Formula & Space group & Case & Theory & Calculated band-gap energy [eV] \\
\hline
monoclinic Al$_{4}$S$_{3}$Se$_{3}$ & #10 & [100] axis strained by +1.5%, remaining dimensions unchanged & PBEsol+D3(BJ) & 0.5 \\